{"formula": "4H-silicon carbide", "case": "cobalt-on-silicon substitution (Co(Si)), 4H structure, h site of the Si sublattice, defect charge +1, scattering by free carriers omitted, mean over directions", "xc": "HSE06 (partly with r2SCAN force constants) + T-matrix and Boltzmann transport", "remark": "the same calculation in r2SCAN missed its lab check on dopants that give free carriers; the defect's scattering is probably a little low; from a small supercell, whose images affect the defect strongly", "threshold defect concentration (10% decrease in lattice thermal conductivity κ_lat, 300 K) [cm^-3]": 6.6e+18, "threshold defect concentration (50% decrease in lattice thermal conductivity κ_lat, 300 K) [cm^-3]": 1.2e+20}
{"formula": "diamond (carbon)", "case": "substitutional iodine atom (I(C)), charge state +1, free-carrier scattering neglected", "xc": "PBEsol (partly with r2SCAN force constants) + T-matrix and Boltzmann transport", "remark": "the same calculation in r2SCAN missed its lab check on dopants that give free carriers; from a small supercell, whose images affect the defect strongly; the force constants are rough", "threshold defect concentration (10% decrease in lattice thermal conductivity κ_lat, 300 K) [cm^-3]": 8.5e+17, "threshold defect concentration (50% decrease in lattice thermal conductivity κ_lat, 300 K) [cm^-3]": 1.3e+19}
{"formula": "c-indium(III) oxide", "case": "titanium-on-indium substitution (Ti(In)), In(C2) site, q = +1, without phonon-carrier scattering", "xc": "PBEsol (partly with r2SCAN force constants) + T-matrix and Boltzmann transport", "remark": "the same calculation in r2SCAN missed its lab check on dopants that give free carriers; the defect's scattering is probably a little low", "threshold defect concentration (10% decrease in lattice thermal conductivity κ_lat, 300 K) [cm^-3]": 1.8e+20}
{"formula": "zinc-blende GaP", "sg": "F-43m", "case": "In on Ga's site, neutral", "xc": "PBEsol (partly with r2SCAN force constants) + T-matrix and Boltzmann transport", "remark": "the same calculation in r2SCAN missed its lab check", "threshold defect concentration (10% decrease in lattice thermal conductivity κ_lat, 300 K) [cm^-3]": 4e+18, "threshold defect concentration (50% decrease in lattice thermal conductivity κ_lat, 300 K) [cm^-3]": 1e+20}